GaN, boron-iron pair (B_Ga–Fe_Ga), charge -1, spin 2, about C1 symmetry, nucleus: Ga with 4 N at 1.91 to 1.97 Å, 3.19 Å from the atom with the most spin by r²SCAN on HSE06 geometries => ⁶⁹Ga quadrupolar coupling constant C_Q -11.4 MHz, local spin population from Voronoi analysis 0.008 electrons
β-Ga2O3, substitutional lithium impurity at the gallium site (Li_Ga), charge +1, spin 3/2, on the Ga site with 4 O at a mean 1.84 Å, about Cs symmetry, nucleus: Ga with 4 O at 1.83 to 1.86 Å, 5.33 Å from the atom with the most spin by r²SCAN on HSE06 geometries (remark: the ground state is unsure) => ⁶⁹Ga quadrupolar coupling constant C_Q -16.5 MHz, local spin population from Voronoi analysis -0.004 electrons